Within r2SCAN+D3(BJ), HfZrTiS2Se4 (space group P-1) is found to have a calculated bandgap of 0.38 eV.